The (10-10) surface of Ta2NbN3 [P-62m] (13.5 Å film) was studied in PBEsol, where its surface energy equals 3.5 J/m².